Simulation summary

When one N atom replacing one O atom in a-InGaZnO4 cooled at a rate of 270 K ps⁻¹ (at an O site originally bonded to Zn at 1.89 Å, Zn at 1.95 Å, Zn at 2.10 Å, In at 2.17 Å) is calculated with DFT-r2SCAN (remark: a learned potential made the glass; not checked against measurements, and a related check on crystals missed; one site in one model), the ΔE_rxn of O vacancy filling (½N2 reference, charge 0 → -1, EF = EC, negative when favored) is 0.07 eV and the ΔE_rxn of O vacancy filling (½N2 reference, charge +2 → -1, EF = EC, negative when favored) is -0.13 eV.